Calculated properties

RPBE on rev-vdW-DF2 geometries run on one Cs atom on a free-standing 1H-TaS2 monolayer with a top-bottom S vacancy pair at the closest possible separation (remark: the same calculation in r2SCAN+rVV10 missed its lab check) finished: binding energy (at its deepest site, against the free atom, positive if bound) = 2.96 eV, energy relative to the free atom (at the transition state for passing through) = 2.68 eV, energy relative to an adatom on the pristine sheet (at its deepest site) = 0.17 eV, energy relative to an adatom on the pristine sheet (at the transition state for passing through) = 5.81 eV
HSE06 run on baddeleyite-type HfO2, Ni replacing Hf, net spin moment: 2 μB for charge 0, 1 μB for charge -1 (remark: the spin is unsure; the host also self-traps holes; such energies were too low in their lab check) finished: vertical photoionization energy (hole release from charge 0) = 2.32 eV
RPBE//rev-vdW-DF2 run on elementary step Ru(CH2CHCH2)* + O* → Ru(CH2CCH2)* + OH* on Ru(0001) finished: activation barrier from the separately adsorbed reactants = 2.21 eV
HSE06 ΔSCF on r2SCAN+rVV10 geometries run on GaN(10-10), with one NH2 on each top Ga and one H on each top N (remark: its lab check passed, but had no case like this) finished: core-level N 1s binding energy (interior line, about 6 Å deep, from the vacuum level, calibrated to one measured line) = 401.18 eV
HSE06 on r2SCAN geometries run on amorphous In-Ga-Zn-O (In:Ga:Zn = 2:2:1), O atom (bonded to 1 Ga and 2 Zn; 3.35 Å from the defect) at interstitial H (charge +1; as a hydroxyl; nearest metals Ga at 2.5 Å, Zn at 2.6 Å, In at 2.8 Å, In at 2.8 Å and In at 3.0 Å) (remark: such values missed their lab check; a learned potential made the glass) finished: quadrupole coupling C_Q of ¹⁷O = 3.53 MHz
ωB97M-V on a saddle from the learned potential OrbMol-v2 run on vapor-phase conversion of Al(CH3)2Cl and SiCl3 into Al(CH3)2 and SiCl4 by an abstraction mechanism (remark: not checked against measurements; DFT didn't confirm this saddle) finished: transition-state electronic energy relative to the separated reactants (doublet path) = -1.9 kJ/mol
r²SCAN run on InGaZnO4 in the amorphous phase, O atom (bonded to 3 Ga; 2.42 Å from the defect) at an O vacancy holding one H (charge -1; as H on metal; the missing O was bonded to 1 In, 2 Ga and 1 Zn; nearest metals Ga at 2.0 Å, Zn at 2.0 Å, Ga at 2.2 Å, In at 2.4 Å and Zn at 3.3 Å) (remark: such values missed their lab check; a learned potential made the glass; it may ionize in a larger cell; metals trap two of the electrons, and in HSE06 such forms are almost never as stable as charge +1) finished: quadrupole coupling C_Q of ¹⁷O = 5.13 MHz, field-gradient asymmetry η = 0.42
rev-vdW-DF2 run on saddle point for O migration into the Al-terminated (110) surface of Al3Ta, the most weakly bound atom of an adsorbed layer of 10.0 O atoms/nm² (7 per cell), with the others left on the surface, between its most stable site up to 2.15 Å deep and that 2.15 to 5 Å deep finished: vibrational frequency of O in the fixed host (lower of two modes across the path) = 545 cm⁻¹, vibrational frequency of O in the fixed host (higher of two modes across the path) = 589 cm⁻¹
r²SCAN run on extra H atom at an interstitial site near the amorphous Al2O3/amorphous SiO2 interface, within amorphous SiO2, 3.6 Å off interface 2, attached to 1 O in charge state q = +1, to 1 Si in charge state q = -1, electron chemical potential at the VBM of a-Al2O3, H2 molecules as reference (remark: one site in one model; a lower state of another sort isn't counted; not checked against measurements) finished: formation energy (charge 0) = 2.27 eV
rev-vdW-DF2 run on O_P substitutional impurity in free-standing 2D black phosphorus (phosphorene) (remark: not checked against measurements) finished: formation energy when neutral (from O2 gas and black P) = -0.89 eV, formation energy when neutral (with P from the monolayer itself and the rest from the elements) = -0.79 eV
vdW-DF2 run on SnCl4 adsorbed on Ir(111), with a quarter layer of O in fcc hollows (2×2), coverage 0.98 per nm², intact (remark: at best metastable, as a reacted form is lower in r2SCAN+rVV10) finished: shortest bond from adsorbate Sn to surface Ir = 2.75 Å
optB88-vdW//r2SCAN+rVV10 run on amorphous Al2O3 bearing 7.2 fluorine atoms per square nanometer, reaction F* + aniline → NHPh* + HF, simulation cell cross-section 1.11 nm² (remark: not checked against measurements; one patch of a glass that a learned potential made; the slab has a lower form) finished: reaction energy (from the separated reactants to the adsorbed products) = 0.17 eV, reaction energy (from the separated reactants to the separated products) = 0.57 eV, desorption energy of the gaseous product = 0.40 eV